Calculated properties

r2SCAN meta-GGA run on BaBi2ZrO6 in R-3 finished: density = 7.016 g/cm³, mean distance to the nearest neighbour = 2.203 Å, lattice constant a = 6.431 Å, lattice constant c = 14.72 Å, mean distance from the Ba site to its 6 nearest neighbours = 2.658 Å
DFT-LDA run on AlGa3O4F4 in #187 finished: mean electron mass = 0.34 m_e
mTASK run on Cd2ZnSeTe2 in #119, +2.4% shear, axes [001] and [100] finished: calculated smallest direct gap = 2.006 eV
WC run on MgCd2S2Se in #119 finished: mean electron mass = 0.15 m_e